Calculations on K₂Sn₂O₃ [Pmmn, #59] with r2SCAN yield a magnetic moment per atom of 0.00 μB/atom.
With r2SCAN+rVV10, we obtain for BaAg₂Se₂ [P6₃/mmc, #194] a magnetic moment per atom of 0.00 μB/atom.
Calculations on Rb₂TlGe₃F₉ [P3m1, #156] with r2SCAN yield a magnetic moment per atom of 0.00 μB/atom.
With r2SCAN, we obtain for SrHgSiS₄ [Ama2, #40] a magnetic moment per atom of 0.00 μB/atom.
With r2SCAN+rVV10, we obtain for tantalum disilicide [Cmcm, #63] a magnetic moment per atom of 0.00 μB/atom.
With r2SCAN, we obtain for ZnAl₂ [Pnma, #62] a magnetic moment per atom of 0.00 μB/atom.
Calculations on AlTi₄N₃ [P6₃/mmc, #194] with r2SCAN yield a magnetic moment per atom of 0.00 μB/atom.
With r2SCAN, we obtain for Co₂(CN₂)₃ [R3̄c, #167] a magnetic moment per atom of 0.00 μB/atom.